PPdSn [P2₁/c, #14] / r2SCAN / ε_2^inter(0.5 eV): 30 / ε_2^inter(0.75 eV): 33 / ε_2^inter(1 eV): 28 / ε_2^inter(1.25 eV): 23 / ε_2^inter(1.5 eV): 24 / ε_2^inter(2 eV): 27
AuBi₃Ga [Ima2, #46] / r2SCAN+rVV10 / ε_2^inter(0.5 eV): 116 / ε_2^inter(0.75 eV): 80 / ε_2^inter(1 eV): 68 / ε_2^inter(1.25 eV): 59 / ε_2^inter(1.5 eV): 43 / ε_2^inter(2 eV): 27
NbS₃SeTa₉ [P4mm, #99] / r2SCAN+rVV10 / ε_2^inter(3 eV): 13 / ε_2^inter(5 eV): 13
Ca₄Ga₃Ni₂ [C2/m, #12] / r2SCAN / ε_2^inter(3 eV): 7.7 / ε_2^inter(5 eV): 4.2
Ag₃InSr₄ [Pmm2, #25] / r2SCAN / ε_2^inter(0.5 eV): 77 / ε_2^inter(0.75 eV): 46 / ε_2^inter(1 eV): 27 / ε_2^inter(1.25 eV): 19 / ε_2^inter(1.5 eV): 15 / ε_2^inter(2 eV): 8.6
CoRh₂Sb [I4/mmm, #139] / r2SCAN / ε_2^inter(3 eV): 18 / ε_2^inter(5 eV): 7.4
Mg₂Pt₂Y [Cmc2₁, #36] / r2SCAN / ε_2^inter(0.5 eV): 87 / ε_2^inter(0.75 eV): 61 / ε_2^inter(1 eV): 50 / ε_2^inter(1.25 eV): 31 / ε_2^inter(1.5 eV): 22 / ε_2^inter(2 eV): 14
AlCaSi [P6₃/mmc, #194] / r2SCAN / ε_2^inter(3 eV): 13 / ε_2^inter(5 eV): 6.6
Ir₂Zn₃Zr₃ [P-62m, #189] / r2SCAN / ε_2^inter(3 eV): 14 / ε_2^inter(5 eV): 8.0
Ge₃Li₂Sm₂ [Cmcm, #63] / r2SCAN / ε_2^inter(0.5 eV): 37 / ε_2^inter(0.75 eV): 26 / ε_2^inter(1 eV): 19 / ε_2^inter(1.25 eV): 15 / ε_2^inter(1.5 eV): 15 / ε_2^inter(2 eV): 19
Ag₄MgZn₅ [P4/mmm, #123] / r2SCAN / ε_2^inter(3 eV): 8.8 / ε_2^inter(5 eV): 2.6
Cu₂PS₃ [Imm2, #44] / r2SCAN / ε_2^inter(3 eV): 7.5 / ε_2^inter(5 eV): 5.0